HfZr2TiO8 (space group I-42m) by PW91 (remark: doubtful: it includes the strain energy of another functional's geometry) → ΔH_mix relative to Zr3TiO8 (I-42m) and Hf3TiO8 (I-42m) 0.333 meV/atom